underdense amorphous InGaZnO4 of density 5.53 g/cm³, Zn atom (bonded to 4 O; 3.61 Å from the defect) at interstitial H (charge +1; as a hydroxyl; nearest metals Zn at 2.5 Å, In at 2.6 Å, In at 2.6 Å, In at 2.7 Å and Ga at 2.9 Å) by DFT (r2SCAN) (remark: such values missed their lab check; a learned potential made the glass) → ⁶⁷Zn NQCC (C_Q) 20.9 MHz, asymmetry parameter η of the electric field gradient tensor 0.89
amorphous ternary oxide containing gallium and zinc in a mole ratio of 1 to 5, Zn atom (bonded to 4 O at 1.87 to 2.11 Å), non-defective cell, melt-quench realization 2 by DFT (r2SCAN) (remark: such values missed their lab check; a learned potential made the glass; the sign means little, as η is near 1) → ⁶⁷Zn NQCC (C_Q) 22.6 MHz, asymmetry parameter η of the electric field gradient tensor 0.93
a-In–Ga–Zn–O with cation ratio In:Ga:Zn = 3:1:2, Zn atom (bonded to 4 O; to 5 O without the defect; 3.76 Å from the defect) at an O vacancy (charge 0; the missing O was bonded to 2 In, 1 Ga and 1 Zn; nearest metals Ga at 1.5 Å, In at 1.9 Å, Zn at 2.0 Å, In at 2.6 Å and Ga at 3.0 Å) by HSE06 on r²SCAN geometries (remark: such values missed their lab check; a learned potential made the glass) → ⁶⁷Zn NQCC (C_Q) 27.5 MHz
a-In–Ga–Zn–O with cation ratio In:Ga:Zn = 5:1:6, Zn atom (bonded to 4 O; 2.90 Å from the defect) at an O vacancy (charge 0; the missing O was bonded to 1 In, 1 Ga and 2 Zn; nearest metals Ga at 1.5 Å, In at 2.0 Å, Zn at 2.1 Å, Zn at 2.8 Å and Zn at 2.9 Å) by LAK on r²SCAN geometries (remark: such values missed their lab check; a learned potential made the glass) → ⁶⁷Zn NQCC (C_Q) 38.5 MHz
amorphous ternary oxide containing indium and zinc in a mole ratio of 1 to 1, Zn atom (bonded to 5 O; to 4 O without the defect; 3.75 Å from the defect) at interstitial H (charge -1; as H on metal; nearest metals In at 1.8 Å, Zn at 1.9 Å, In at 2.5 Å, In at 2.8 Å and Zn at 2.8 Å) by DFT (r2SCAN) (remark: such values missed their lab check; a learned potential made the glass; usually not the lowest form at this charge) → ⁶⁷Zn NQCC (C_Q) -13.8 MHz, asymmetry parameter η of the electric field gradient tensor 0.46
amorphous In-Ga-Zn oxide (In:Ga:Zn = 2:1:3), Zn atom (bonded to 5 O at 1.94 to 2.43 Å), defect-free, quenched sample 1 by DFT (r2SCAN) (remark: such values missed their lab check; a learned potential made the glass) → ⁶⁷Zn NQCC (C_Q) -19.2 MHz, asymmetry parameter η of the electric field gradient tensor 0.56
a-In–Ga–Zn–O with cation ratio In:Ga:Zn = 1:1:2, Zn atom (bonded to 4 O; to 5 O without the defect; 2.42 Å from the defect) at an O vacancy holding two H (charge +2; as one H on metal and a hydroxyl; the missing O was bonded to 1 In, 1 Ga and 2 Zn; nearest metals In at 2.0 Å, Zn at 2.2 Å, Zn at 2.4 Å, Ga at 2.6 Å and Zn at 3.5 Å) by DFT (r2SCAN) (remark: such values missed their lab check; a learned potential made the glass; includes a lasting rearrangement of the glass) → ⁶⁷Zn NQCC (C_Q) -21.0 MHz, asymmetry parameter η of the electric field gradient tensor 0.45
a-In–Ga–Zn–O with cation ratio In:Ga:Zn = 1:3:2, Zn atom (bonded to 4 O; 3.58 Å from the defect) at an O vacancy (charge +2; the missing O was bonded to 2 In, 1 Ga and 1 Zn; nearest metals In at 2.1 Å, Ga at 2.2 Å, Zn at 2.5 Å, Zn at 3.6 Å and In at 3.6 Å) by HSE06 on r²SCAN geometries (remark: such values missed their lab check; a learned potential made the glass) → ⁶⁷Zn NQCC (C_Q) 23.7 MHz
amorphous In-Zn oxide (In:Zn = 1:3), Zn atom (bonded to 4 O; 3.61 Å from the defect) at an O vacancy (charge 0; the missing O was bonded to 1 In and 3 Zn; nearest metals Zn at 1.4 Å, Zn at 1.8 Å, In at 2.0 Å, Zn at 2.5 Å and Zn at 3.1 Å) by DFT (r2SCAN) (remark: such values missed their lab check; a learned potential made the glass; the structure isn't a minimum in HSE06; the sign means little, as η is near 1) → ⁶⁷Zn NQCC (C_Q) 19.3 MHz, asymmetry parameter η of the electric field gradient tensor 0.91
a-In–Ga–Zn–O with cation ratio In:Ga:Zn = 2:1:1, Zn atom (bonded to 4 O at 1.88 to 1.98 Å), non-defective cell, melt-quench realization 7 by r²SCAN with semicore states (remark: such values missed their lab check; a learned potential made the glass) → ⁶⁷Zn NQCC (C_Q) -13.2 MHz
amorphous In-Zn oxide (In:Zn = 2:1), Zn atom (bonded to 3 O; to 4 O without the defect; 2.39 Å from the defect) at an O vacancy holding one H (charge -1; as H on metal; the missing O was bonded to 3 In; nearest metals In at 1.5 Å, In at 2.1 Å, In at 2.4 Å, Zn at 2.4 Å and In at 3.6 Å) by HSE06 on r²SCAN geometries (remark: such values missed their lab check; a learned potential made the glass; it may ionize in a larger cell; metals trap two of the electrons, and in HSE06 such forms are almost never as stable as charge +1; includes a lasting rearrangement of the glass) → ⁶⁷Zn NQCC (C_Q) 46.5 MHz
amorphous ternary oxide containing indium and zinc in a mole ratio of 1 to 5, Zn atom (bonded to 4 O at 1.93 to 2.06 Å), non-defective cell, melt-quench realization 1 by LAK on r²SCAN geometries (remark: such values missed their lab check; a learned potential made the glass) → ⁶⁷Zn NQCC (C_Q) 8.2 MHz
a-In–Ga–Zn–O with cation ratio In:Ga:Zn = 1:1:4, Zn atom (bonded to 4 O at 1.95 to 2.04 Å), non-defective cell, melt-quench realization 3 by LAK on r²SCAN geometries (remark: such values missed their lab check; a learned potential made the glass) → ⁶⁷Zn NQCC (C_Q) -17.3 MHz
amorphous ternary oxide containing gallium and zinc in a mole ratio of 1 to 2, Zn atom (bonded to 4 O at 1.94 to 2.14 Å), non-defective cell, melt-quench realization 2 by r²SCAN with semicore states (remark: such values missed their lab check; a learned potential made the glass) → ⁶⁷Zn NQCC (C_Q) 26.5 MHz
a-In–Ga–Zn–O with cation ratio In:Ga:Zn = 3:1:1, Zn atom (bonded to 5 O; 3.69 Å from the defect) at an O vacancy holding one H (charge +1; as H on metal; the missing O was bonded to 2 In and 1 Zn; nearest metals In at 1.8 Å, Zn at 1.9 Å, In at 2.1 Å, In at 3.3 Å and Zn at 3.4 Å) by LAK on r²SCAN geometries (remark: such values missed their lab check; a learned potential made the glass; includes a lasting rearrangement of the glass; the sign means little, as η is near 1) → ⁶⁷Zn NQCC (C_Q) -13.4 MHz
amorphous In-Ga-Zn oxide (In:Ga:Zn = 2:2:1), Zn atom (bonded to 5 O; 2.50 Å from the defect) at interstitial H (charge +1; as a hydroxyl; nearest metals Ga at 2.3 Å, Ga at 2.3 Å, Zn at 2.4 Å, Zn at 2.5 Å and In at 2.6 Å) by HSE06 on r²SCAN geometries (remark: such values missed their lab check; a learned potential made the glass; includes a lasting rearrangement of the glass) → ⁶⁷Zn NQCC (C_Q) -22.9 MHz